{"formula": "NaCuHg", "sg": "P-6m2, #187", "xc": "RPBE", "remark": "doubtful: it relaxed to a cell whose proportions differ from the given one's by over 8%", "C13 [GPa]": 31.73, "C33 [GPa]": 28.37, "C44 [GPa]": 16.99, "Poisson's ratio ν_H in the Hill approximation": 0.306, "longitudinal acoustic velocity (polycrystalline average) [km/s]": 2.826, "v_t (polycrystal) [km/s]": 1.493}
{"formula": "HfWN₂", "sg": "P-6m2, #187", "xc": "vdW-DF-cx", "C13 [GPa]": 209.5, "C33 [GPa]": 460.2, "C44 [GPa]": 163.0, "Poisson's ratio ν_H in the Hill approximation": 0.277, "longitudinal acoustic velocity (polycrystalline average) [km/s]": 5.960, "v_t (polycrystal) [km/s]": 3.312}
{"formula": "MoSeTe", "sg": "P-6m2, #187", "xc": "PBE+D3(BJ)", "C13 [GPa]": 14.61, "C33 [GPa]": 67.52, "C44 [GPa]": 26.16}
{"formula": "NbCu", "sg": "P4/mmm, #123", "xc": "PBEsol", "C13 [GPa]": 144.4, "C33 [GPa]": 249.4, "C44 [GPa]": 110.4, "Poisson's ratio ν_H in the Hill approximation": 0.355, "longitudinal acoustic velocity (polycrystalline average) [km/s]": 5.409, "v_t (polycrystal) [km/s]": 2.562}
{"formula": "Zn₃SeTe₂", "sg": "P6₃mc, #186", "xc": "PBE", "C13 [GPa]": 25.36, "C33 [GPa]": 94.22, "C44 [GPa]": 19.24}
{"formula": "SrMgO₂", "sg": "P4/mmm, #123", "xc": "PBEsol", "C13 [GPa]": 58.31, "C33 [GPa]": 224.6, "C44 [GPa]": 72.38, "Poisson's ratio ν_H in the Hill approximation": 0.231, "longitudinal acoustic velocity (polycrystalline average) [km/s]": 6.981, "v_t (polycrystal) [km/s]": 4.130}
{"formula": "hexagonal MgB₂", "xc": "PBEsol", "C13 [GPa]": 34.53, "C33 [GPa]": 272.8, "C44 [GPa]": 78.43}
{"formula": "ordered Sn₀.₁₂₅Si₀.₈₇₅", "sg": "I-42m, #121", "xc": "PBE", "C13 [GPa]": 51.73, "C33 [GPa]": 134.0, "C44 [GPa]": 65.79, "Poisson's ratio ν_H in the Hill approximation": 0.219, "empirical Vickers hardness estimate [GPa]": 8.266, "longitudinal acoustic velocity (polycrystalline average) [km/s]": 7.158}
{"formula": "Na₂HCl", "sg": "R-3m, #166", "xc": "PBEsol+D3(BJ)", "C13 [GPa]": 16.06, "C33 [GPa]": 50.31, "C44 [GPa]": 20.31, "Poisson's ratio ν_H in the Hill approximation": 0.241, "longitudinal acoustic velocity (polycrystalline average) [km/s]": 4.960, "v_t (polycrystal) [km/s]": 2.898}
{"formula": "SnSi₅C₆", "sg": "P31m, #157", "xc": "PBEsol", "C13 [GPa]": 60.44, "C33 [GPa]": 497.5, "C44 [GPa]": 132.3, "Poisson's ratio ν_H in the Hill approximation": 0.188, "empirical Vickers hardness estimate [GPa]": 24.44, "longitudinal acoustic velocity (polycrystalline average) [km/s]": 10.12}
{"formula": "Pt2LaZn", "sg": "P4/mmm", "xc": "PBE", "C13 [GPa]": 97.92, "C33 [GPa]": 203.9, "C44 [GPa]": 22.70, "Poisson's ratio ν_H in the Hill approximation": 0.392, "longitudinal acoustic velocity (polycrystalline average) [km/s]": 3.322, "v_t (polycrystal) [km/s]": 1.399}
{"formula": "In2CN", "sg": "R-3m", "case": "on the lattice of Sc2CN", "xc": "PBE", "C13 [GPa]": 161.1, "C33 [GPa]": 363.9, "C44 [GPa]": 105.3, "Poisson's ratio ν_H in the Hill approximation": 0.308, "longitudinal acoustic velocity (polycrystalline average) [km/s]": 6.463, "v_t (polycrystal) [km/s]": 3.403}
{"formula": "AlB2-type ScB₂", "sg": "P6/mmm, #191", "xc": "PBEsol", "C13 [GPa]": 78.18, "C33 [GPa]": 379.3, "C44 [GPa]": 195.9, "Poisson's ratio ν_H in the Hill approximation": 0.122, "longitudinal acoustic velocity (polycrystalline average) [km/s]": 11.23, "v_t (polycrystal) [km/s]": 7.367}
{"formula": "ordered CdSe₀.₈Te₀.₂", "sg": "I-4m2, #119", "xc": "revPBE+D3(BJ)", "C13 [GPa]": 43.83, "C33 [GPa]": 55.44, "C44 [GPa]": 16.85, "Poisson's ratio ν_H in the Hill approximation": 0.387, "longitudinal acoustic velocity (polycrystalline average) [km/s]": 3.371, "v_t (polycrystal) [km/s]": 1.448}
{"formula": "Ba8As4OH2", "sg": "I4/mmm", "xc": "r2SCAN", "C13 [GPa]": 18.63, "C33 [GPa]": 82.62, "C44 [GPa]": 14.68, "Poisson's ratio ν_H in the Hill approximation": 0.277, "longitudinal acoustic velocity (polycrystalline average) [km/s]": 3.607, "v_t (polycrystal) [km/s]": 2.003}
{"formula": "CoFe", "sg": "P-6m2, #187", "xc": "LDA", "C13 [GPa]": 185.6, "C33 [GPa]": 637.1, "C44 [GPa]": 127.6, "Poisson's ratio ν_H in the Hill approximation": 0.284, "longitudinal acoustic velocity (polycrystalline average) [km/s]": 7.472, "v_t (polycrystal) [km/s]": 4.105}
{"formula": "CaMg₂Bi₂", "sg": "P-3m1, #164", "xc": "PBE", "C13 [GPa]": 18.98, "C33 [GPa]": 59.62, "C44 [GPa]": 23.24, "Poisson's ratio ν_H in the Hill approximation": 0.238, "longitudinal acoustic velocity (polycrystalline average) [km/s]": 3.447, "v_t (polycrystal) [km/s]": 2.020}
{"formula": "ZnSiN₂", "sg": "P3m1, #156", "xc": "LDA", "C13 [GPa]": 101.1, "C33 [GPa]": 433.1, "C44 [GPa]": 78.37, "Poisson's ratio ν_H in the Hill approximation": 0.283, "longitudinal acoustic velocity (polycrystalline average) [km/s]": 8.203, "v_t (polycrystal) [km/s]": 4.512}
{"formula": "ordered AlP₀.₂₅As₀.₇₅", "sg": "R3m, #160", "xc": "LDA", "C13 [GPa]": 39.35, "C33 [GPa]": 154.6, "C44 [GPa]": 39.10, "Poisson's ratio ν_H in the Hill approximation": 0.260, "empirical Vickers hardness estimate [GPa]": 6.700, "longitudinal acoustic velocity (polycrystalline average) [km/s]": 6.277}
{"formula": "MnFe₂", "sg": "P-3m1, #164", "xc": "LDA", "C13 [GPa]": 170.0, "C33 [GPa]": 686.5, "C44 [GPa]": 156.4, "Poisson's ratio ν_H in the Hill approximation": 0.277, "longitudinal acoustic velocity (polycrystalline average) [km/s]": 7.827, "v_t (polycrystal) [km/s]": 4.349}
{"formula": "Ga₄TeSe₂S", "sg": "P3m1, #156", "xc": "PBE+D3(BJ)", "C13 [GPa]": 11.87, "C33 [GPa]": 35.66, "C44 [GPa]": 11.49}
{"formula": "wurtzite AlP", "sg": "P6₃mc, #186", "xc": "PBE", "C13 [GPa]": 41.04, "C33 [GPa]": 168.3, "C44 [GPa]": 37.50, "Poisson's ratio ν_H in the Hill approximation": 0.268, "empirical Vickers hardness estimate [GPa]": 6.862, "longitudinal acoustic velocity (polycrystalline average) [km/s]": 7.885, "experiment": "AlP (zincblende, F-43m): Vickers hardness 9.4 GPa"}
{"formula": "MgSnN₂", "sg": "I-42d, #122", "xc": "PBEsol", "C13 [GPa]": 111.6, "C33 [GPa]": 173.1, "C44 [GPa]": 95.91, "Poisson's ratio ν_H in the Hill approximation": 0.301, "longitudinal acoustic velocity (polycrystalline average) [km/s]": 6.390, "v_t (polycrystal) [km/s]": 3.412}
{"formula": "Al8Se5S3", "sg": "P3m1", "xc": "PBE+D3(BJ)", "C13 [GPa]": 9.87, "C33 [GPa]": 35.53, "C44 [GPa]": 8.94}
{"formula": "Ba₂P", "sg": "R-3m, #166", "xc": "LDA", "C13 [GPa]": 12.27, "C33 [GPa]": 35.22, "C44 [GPa]": 2.09, "Poisson's ratio ν_H in the Hill approximation": 0.397}
{"formula": "ordered K₀.₅Rb₀.₅H", "sg": "P4/mmm, #123", "xc": "r2SCAN", "C13 [GPa]": -2.76, "C33 [GPa]": 54.01, "C44 [GPa]": 5.19, "Poisson's ratio ν_H in the Hill approximation": 0.214, "longitudinal acoustic velocity (polycrystalline average) [km/s]": 3.541, "v_t (polycrystal) [km/s]": 2.135}
{"formula": "KTlI₂", "sg": "P-3m1, #164", "xc": "PBE", "C13 [GPa]": 9.41, "C33 [GPa]": 21.13, "C44 [GPa]": 8.30}
{"formula": "RhNiAl₂", "sg": "P4/mmm, #123", "xc": "PBE", "C13 [GPa]": 149.0, "C33 [GPa]": 226.7, "C44 [GPa]": 112.4}
{"formula": "In₂SbI", "sg": "P6₃mc, #186", "xc": "PBE+D3(BJ)", "C13 [GPa]": 8.29, "C33 [GPa]": 24.13, "C44 [GPa]": 2.98, "Poisson's ratio ν_H in the Hill approximation": 0.335}
{"formula": "CdZn3S3Se", "sg": "P3m1", "xc": "PBEsol", "C13 [GPa]": 44.69, "C33 [GPa]": 131.2, "C44 [GPa]": 21.29, "Poisson's ratio ν_H in the Hill approximation": 0.332, "longitudinal acoustic velocity (polycrystalline average) [km/s]": 4.702, "v_t (polycrystal) [km/s]": 2.356}
{"formula": "MgInAlO₄", "sg": "R3m, #160", "xc": "r2SCAN", "C13 [GPa]": 119.9, "C33 [GPa]": 280.8, "C44 [GPa]": 78.39, "Poisson's ratio ν_H in the Hill approximation": 0.316, "longitudinal acoustic velocity (polycrystalline average) [km/s]": 7.465, "v_t (polycrystal) [km/s]": 3.875}
{"formula": "MgCuZnO3", "sg": "P3m1", "xc": "PBEsol", "C13 [GPa]": 96.13, "C33 [GPa]": 195.3, "C44 [GPa]": 29.59, "maximum spin magnetic moment on a single atom [μB]": 0.254}